Simulation summary

HSE06 predicts that BeZn₄S₅ (I4̄m2, #119) has a V/N of 19 Å^3/atom. r2SCAN+rVV10 gives FeHoI (R3̄m, #166) a V/N of 26 Å^3/atom.